Simulation summary

PBE run on W9Ir9B2 in Imm2 finished: formation enthalpy = -0.27 eV/atom
r²SCAN+U run on CsCo2FeO6 in I-42d finished: formation enthalpy = -1.18 eV/atom
r2SCAN run on TaNiBe in Cmcm finished: formation enthalpy = -0.29 eV/atom
r2SCAN run on ReZn in R-3m finished: formation enthalpy = 0.06 eV/atom
r²SCAN+rVV10 run on Cs2PdCl6 in I4/mmm finished: formation enthalpy = -1.42 eV/atom
r²SCAN+D4 run on lutetium(III) hydroxide in P6_322 finished: formation enthalpy = -1.97 eV/atom
r2SCAN run on K2Ge2O3 in I213 finished: formation enthalpy = -1.60 eV/atom
r2SCAN run on NiAs-type titanium arsenide in P6_3/mmc finished: formation enthalpy = -1.05 eV/atom
r²SCAN+U run on LuMnMo2ReO12 in R3 finished: formation enthalpy = -2.27 eV/atom
HSE06 run on SrBe2N2 in I4/mcm finished: formation enthalpy = -1.10 eV/atom
r2SCAN run on BaAl2S4 in Fddd finished: formation enthalpy = -1.74 eV/atom
r²SCAN+rVV10 run on TlFe5Te8 in P2 finished: formation enthalpy = 0.03 eV/atom
HSE06 run on Ba4Lu2Ti2O11 in R32 finished: formation enthalpy = -3.26 eV/atom
r²SCAN+rVV10 run on Li2BeGeO4 in Pc finished: formation enthalpy = -2.41 eV/atom
PBE run on bismuth iodide in Pm-3m finished: formation enthalpy = 0.27 eV/atom; vs measured: BiI3 (R-3): formation enthalpy = -151 kJ/mol, or -0.391 eV/atom (298 K)
PBE run on Zr3Fe3Ga2Si in P-62m, ISPIN = 1 finished: formation enthalpy = -0.49 eV/atom
r²SCAN+rVV10 run on Hf4SiAsTe3 in R3m finished: formation enthalpy = -0.91 eV/atom
r2SCAN run on Ba3ZrRuO7 in I4mm finished: formation enthalpy = -2.82 eV/atom
r2SCAN run on Mg3NiAs2 in R3m, ISPIN = 1 finished: formation enthalpy = -0.45 eV/atom
HSE06 run on KAgPtO2 in Cmcm finished: formation enthalpy = -0.73 eV/atom
r2SCAN run on KCu2H3O2(SO4)2 in C2/m finished: formation enthalpy = -1.35 eV/atom
PBE run on ErVB3 in P21/m finished: formation enthalpy = -0.70 eV/atom
r2SCAN run on ScCu4Be in P6_3mc finished: formation enthalpy = -0.20 eV/atom
r2SCAN run on MnAgZn in Pnma finished: formation enthalpy = -0.01 eV/atom
HSE06 run on iron(III) antimonate in I4_1md finished: formation enthalpy = -1.55 eV/atom
r²SCAN+rVV10 run on SrCaAt4 in P2/m finished: formation enthalpy = -1.57 eV/atom
r2SCAN run on HgHfF6 in R-3 finished: formation enthalpy = -3.11 eV/atom
PBE run on Ta6Os3Cu in P4/mmm finished: formation enthalpy = -0.18 eV/atom
r2SCAN run on Ba5Pt5Ga in Amm2 finished: formation enthalpy = -0.82 eV/atom
r2SCAN run on BaNiS2 in Cmcm finished: formation enthalpy = -1.37 eV/atom
HSE06+D3 run on Fe(OH)Cl2·H2O in P1 finished: formation enthalpy = -1.19 eV/atom
r2SCAN run on Sc2PdSi2 in P4/mbm finished: formation enthalpy = -0.95 eV/atom